Calculated properties

otherwise clean (110)-oriented InAs surface, reaction SiH3* → SiH2* + H* (decomposition of an adsorbed fragment; the group's H moves to a surface In atom that is two bonds from its site, and its Si atom bonds to a surface As atom that is bonded to its site) at two bonded surface atoms (In-SiH3 and As-H), 1.57 nm² cell by transition-state theory on r2SCAN+rVV10 (remark: this method missed its lab check on barriers) → log k (base 10, s⁻¹), 400 °C 0.7, log k (base 10, s⁻¹), 550 °C 2.8, log k (base 10, s⁻¹), 700 °C 4.2
Si(100)-(2×1), with one H on each dimer atom, reaction Si-H* + Ti(NMe2)4 → Si-NMe2* + TiH(NMe2)3 (ligand's swap with surface hydrogen), 1.18 nm² cell by transition-state theory on HSE06-D3(BJ)//r2SCAN+rVV10 (remark: not checked against measurements; the products lie above the transition state) → log10 of the first-order rate constant in s⁻¹ for barrier crossing from the adsorbed state at 100 °C -0.8, log10 of the first-order rate constant in s⁻¹ for barrier crossing from the adsorbed state at 200 °C 2.0, log10 of the first-order rate constant in s⁻¹ for barrier crossing from the adsorbed state at 300 °C 3.8, log10 of the first-order rate constant in s⁻¹ for barrier crossing from the adsorbed state at 400 °C 5.0
bare wurtzite ZnO(10-10), ligand transfer O* + WOF4 → O-WOF3* + F*, which hands F to a top Zn atom (originally bonded to 3 O), 1.34 nm² cell by transition-state theory on r2SCAN+rVV10 (remark: not checked against measurements; a higher saddle may lie on the way) → log10 of the first-order rate constant in s⁻¹ for reaction of the adsorbed reactant at 150 °C 5.3, log10 of the first-order rate constant in s⁻¹ for reaction of the adsorbed reactant at 250 °C 6.7, log10 of the first-order rate constant in s⁻¹ for reaction of the adsorbed reactant at 350 °C 7.7
Ge-terminated Si(001)-(2×1), clean apart from the reaction site, with Ge as the top atomic layer, reaction GeCl3* → GeCl2* + Cl* (decomposition of an adsorbed fragment; the group's Cl moves to a surface Ge atom that is two bonds from its site, and its Ge atom bonds to a surface Ge atom that is two bonds from its site) at the two atoms of one dimer (Ge-GeCl3 and Ge-Cl), 2.36 nm² cell by transition-state theory on r2SCAN+rVV10 (remark: this method missed its lab check on barriers; a state with two lone dangling bonds may have a lower, spin-polarized form; may be too high, as neighbouring dimers tilt alike at a saddle) → log k (base 10, s⁻¹), 400 °C 7.9, log k (base 10, s⁻¹), 600 °C 9.1, log k (base 10, s⁻¹), 800 °C 9.8, log k (base 10, s⁻¹), 1000 °C 10.3